{"formula": "hexagonal Ba₂Bi", "sg": "P6₃/mmc, no. 194", "xc": "DFT-PBE", "formation energy per atom [eV/atom]": -0.71}
{"formula": "cubic BiCa₆GaO₂", "sg": "Fm3̄m, no. 225", "xc": "DFT-r2SCAN", "formation energy per atom [eV/atom]": -1.71}
{"formula": "orthorhombic I₄Na₃Tl", "sg": "Cmcm, no. 63", "xc": "r2SCAN+rVV10", "formation energy per atom [eV/atom]": -1.27}
{"formula": "hexagonal C₄Mo₃Tc", "sg": "P6̄m2, no. 187", "xc": "DFT-r2SCAN", "formation energy per atom [eV/atom]": -0.13}
{"formula": "TaO(AsO4)", "sg": "P4/n", "xc": "DFT-r2SCAN", "formation energy per atom [eV/atom]": -2.21}
{"formula": "tetragonal BPt₃Y", "sg": "P4mm, no. 99", "xc": "DFT-r2SCAN", "formation energy per atom [eV/atom]": -1.01}
{"formula": "triclinic MgMoO₃", "sg": "P1̄, no. 2", "xc": "DFT-r2SCAN", "formation energy per atom [eV/atom]": -2.41}
{"formula": "orthorhombic Ag₂I₄Zn", "sg": "Fddd, no. 70", "xc": "r2SCAN+D4", "formation energy per atom [eV/atom]": -0.41}
{"formula": "orthorhombic Ir₂Ni₆PPa₂", "sg": "Amm2, no. 38", "xc": "DFT-r2SCAN", "formation energy per atom [eV/atom]": -0.63}
{"formula": "rhombohedral O₃RhY", "sg": "R3̄c, no. 167", "xc": "DFT-r2SCAN", "formation energy per atom [eV/atom]": -2.35}
{"formula": "CsPt4Zn2", "sg": "P4/mmm", "xc": "DFT-PBE", "formation energy per atom [eV/atom]": -0.23}
{"formula": "rhombohedral PrRbS₂", "sg": "R3̄m, no. 166", "xc": "r2SCAN+rVV10", "formation energy per atom [eV/atom]": -2.13}
{"formula": "PbBi2O6", "sg": "P312", "xc": "r2SCAN+rVV10", "formation energy per atom [eV/atom]": -1.08}
{"formula": "tetragonal Ni₂P₂Sm", "sg": "I4/mmm, no. 139", "xc": "DFT-r2SCAN", "formation energy per atom [eV/atom]": -1.09}
{"formula": "triclinic ClF₅LiSb", "sg": "P1, no. 1", "xc": "r2SCAN+rVV10", "formation energy per atom [eV/atom]": -2.49}
{"formula": "rhombohedral CaCl₆NaY", "sg": "R3, no. 146", "xc": "r2SCAN+rVV10", "formation energy per atom [eV/atom]": -2.59}